{"formula": "TaN (10-10) [P-62m] on top of low-BaSi2O5 (100)", "xc": "r2SCAN+rVV10", "remark": "this method failed a lab check: work of separation", "ideal work of separation [J m-2]": 1.05}
{"formula": "AlAs/Al0.5Ga0.5As0.4375Sb0.5625, strained to In0.4375Ga0.5625As (001)", "xc": "HSE06 + SOC", "ΔEc (second layer relative to the first layer) [eV]": 0.417, "ΔEv (first layer relative to the second layer) [eV]": -0.763, "computed bandgap of the first layer [eV]": 1.709, "computed bandgap of the second layer [eV]": 1.363}
{"formula": "Al substituting for Ge or Si at the interface of Ge grown on Si0.25Ge0.75(001)", "case": "1.59×10¹⁴ per cm²", "xc": "HSE06", "remark": "the alloy is an ordered stand-in", "interface segregation energy with respect to a bulk-like site in Si0.25Ge0.75 [eV]": -0.12, "energy of segregation from the germanium interior to the interface [eV]": 0.03, "dopant energy in bulk Ge relative to bulk Si0.25Ge0.75 [eV]": -0.15}
{"formula": "amorphous Ho0.7Si0.3O1.65 on 4H-SiC", "xc": "dielectric-dependent PBE0", "remark": "a learned potential made the glass; 4f levels left out", "computed electronic band gap of the insulating layer [eV]": 6.366}
{"formula": "orthorhombic ScAlN2 (100) [wurtzite (11-20)] on top of rhombohedral CrCl3 (0001)", "xc": "r2SCAN+rVV10", "ideal work of separation [J m-2]": 0.59, "closest atomic contact across the interface [Å]": 2.70, "interfacial dipole shift [eV]": -1.86}
{"formula": "BaTiO3/PbHfO3 on BaTiO3(001)", "xc": "a dielectric-dependent hybrid + SOC", "remark": "this method failed a lab check: barrier for electrons", "ΔEc (second layer relative to the first layer) [eV]": 0.330}
{"formula": "tetragonal MgSiAs2 (001)/rock-salt NiO (100) interface", "xc": "r2SCAN+rVV10 with HSE06 band edges", "ΔEv (film relative to the substrate) [eV]": 1.33, "ΔEc (film relative to the substrate) [eV]": -1.54}
{"formula": "PdBi2 contact to diamond (100)", "xc": "r2SCAN with HSE06 band edges", "remark": "this method failed its lab check", "Schottky barrier to the conduction band [eV]": 4.26, "Schottky barrier to the valence band [eV]": 1.03}
{"formula": "FeSi-type PdGa (100) on top of thortveitite-type In2Si2O7 (010)", "xc": "r2SCAN+rVV10", "remark": "this method failed a lab check: work of separation", "ideal work of separation [J m-2]": 1.55}
{"formula": "interface between crystalline Pt3Ti and ZrO2, with 4.5 interfacial O atoms per nm²", "xc": "r2SCAN with HSE06 band edges", "remark": "a learned potential made the glass; doubtful", "Schottky barrier to the valence band [eV]": 2.832}
{"formula": "ErGa3 on 6H-SiC(0001)", "xc": "r²SCAN", "specific interfacial energy [J m-2]": 1.42}
{"formula": "SiC (110) [F-43m] on top of tetragonal MgF2 (110)", "xc": "r2SCAN+rVV10", "ideal work of separation [J m-2]": 1.15, "closest atomic contact across the interface [Å]": 1.65, "interfacial dipole shift [eV]": 0.90}